The B–Mn complex (BGa–MnGa) in wurtzite GaN (charge 0, spin 2, about C1 symmetry) was studied in hybrid DFT (HSE06), where its net spin on all the B atoms equals 0.01 electrons, its net spin on all the Ga atoms equals 0.09 electrons, its net spin on all the Mn atoms equals 3.85 electrons and its net spin on all the N atoms equals 0.05 electrons.
Within r2SCAN on HSE06 geometries, the B–Mg complex (BN–MgB) in h-BN (P63/mmc) (at the measured lattice, charge +2, spin 1/2, about Cs symmetry) is found to have a net spin on all the B atoms of 0.74 electrons, a net spin on all the Mg atoms of 0.07 electrons and a net spin on all the N atoms of 0.19 electrons.